DFT results

Crystal & Symmetry & Functional & Color coordinate L* & a* value & CIE 1976 b* coordinate & C* value in CIELAB color space \\
\hline
ZnNiTe & R3m & r2SCAN+rVV10 & 72 & 0.00 & 16 & 16 \\
TiRhIr$_{4}$ & Cmmm & r2SCAN & 85 & 1 & 0.00 & 1 \\
SrIn$_{2}$GeSi & P3m1 & r2SCAN & 77 & 2 & -7 & 7 \\
La2PdAl4Ge2 & I4/mmm & r2SCAN & 72 & 1 & -6 & 6 \\
Zr$_{3}$Ir$_{2}$PdAl$_{3}$ & P$\bar{6}$2m & r2SCAN & 80 & -4 & 4 & 6 \\
Y$_{2}$NiAs$_{2}$ & P6$_{3}$/mmc & r2SCAN & 70 & 0.00 & 5 & 5 \\
ordered Hf$_{2}$In$_{0.5}$Al$_{0.5}$C & P$\bar{6}$m2 & r2SCAN & 74 & 2 & 3 & 4 \\
Zr$_{3}$IrCu$_{2}$Al$_{3}$ & P$\bar{6}$2m & r2SCAN & 77 & 1 & 5 & 5 \\
Ca$_{4}$Ir$_{8}$As$_{7}$ & P2$_{1}$/m & r2SCAN & 74 & -1 & 3 & 3 \\
Ni$_{7}$Si$_{2}$Sb & I4/mmm & r2SCAN & 80 & -1 & 9 & 9 \\
Ba$_{2}$Ag$_{3}$ZnGa$_{4}$ & P$\bar{4}$m2 & r2SCAN & 85 & -4 & 9 & 10 \\
ZrPtCuIn & F$\bar{4}$3m & r2SCAN & 72 & 3 & 0.00 & 3 \\
La$_{4}$Pt$_{2}$In$_{5}$ & P2/m & r2SCAN & 77 & 3 & 5 & 6 \\
MgAgAuIn & F$\bar{4}$3m & r2SCAN & 87 & 0.00 & -6 & 6 \\
Sc$_{2}$Ru$_{3}$Sn & P$\bar{3}$m1 & r2SCAN & 74 & -4 & 4 & 5 \\
ZrTiZnIn & P4mm & r2SCAN & 75 & -1 & 4 & 4 \\
Ti$_{2}$NbIr & P4$_{2}$/mmc & r2SCAN & 84 & -2 & 5 & 5 \\
Ca$_{2}$IrSi$_{2}$ & C2/m & r2SCAN & 72 & 0.00 & -1 & 1 \\
Ti$_{3}$NbGa$_{2}$C$_{2}$ & P3m1 & r2SCAN & 76 & 0.00 & -1 & 1 \\
CoAuAl$_{2}$ & P4/mmm & r2SCAN & 77 & 4 & -1 & 4 \\
Ba3Ag2Bi4 & C2/m & r2SCAN+rVV10 & 72 & 0.00 & -4 & 4 \\
Ca$_{2}$PdPt$_{3}$Ge$_{4}$ & P$\bar{4}$m2 & r2SCAN & 84 & -2 & 16 & 16 \\
SnBi$_{3}$ & R$\bar{3}$m & r2SCAN+rVV10 & 93 & 0.00 & -1 & 1 \\
Hf$_{2}$CN & P4/mmm & r2SCAN & 67 & 17 & 26 & 32 \\